{"compound": "amorphous gallium zinc oxide with an atomic Ga:Zn ratio of 2:1", "system": "O atom (bonded to 3 Ga; 2.68 Å from the defect) at interstitial H (charge -1; as a hydroxyl; nearest metals Ga at 2.5 Å, Zn at 2.5 Å, Ga at 2.5 Å, Ga at 2.7 Å and Ga at 2.8 Å)", "method": "r²SCAN", "remark": "not checked against measurements; a learned potential made the glass; metals trap two of the electrons; without the cell's charged background, about 0.2 eV higher per unit of positive charge; with the core hole its sign may differ", "O 1s binding energy shift without final-state effects, relative to the O average in the defect-free film [eV]": 0.06, "ΔEB(O 1s, initial state) with respect to the same site in the defect-free cell [eV]": -0.02}